Computed values

GGA-PBEsol predicts that Ga₂S₂Se [Imm2] has an average volume per atom of 22.2 Å³/atom.
SevenNet-l3i5+D3(BJ) (machine-learned potential) gives Hg₅MgS₂Te₄ [P3m1] (pressurized to 6 GPa) (remark: without LO-TO splitting) a top zone-centre optical mode of 388 cm^-1.
r²SCAN gives HgRb₂SiSe₄ [I4̄2m] an average volume per atom of 29.7 Å³/atom.
mBEEF gives LuScAs2O8 [I-4] a hole effective mass m_h* harmonically averaged over directions of 1.824 m_e and a mixing enthalpy with respect to I41/a LuAsO₄ and I41/a ScAsO₄ of 4.257 meV atom⁻¹.